{"compound": "W(110) (clean surface)", "system": "surface W atom (bonded to 10 W, and to C of the adsorbate; 0.1 Å above the adsorbate-free surface's top heavy atom; one of 2 alike) beside reacted CO2 (split into CO (on W) and O (on W)), adsorbate coverage of 0.88 per nm²", "method": "r2SCAN+rVV10", "remark": "other products may be lower", "shortest bond length W-W [Å]": 2.71, "longest bond length W-W [Å]": 3.19, "bond length W-C (to the adsorbate) [Å]": 1.99}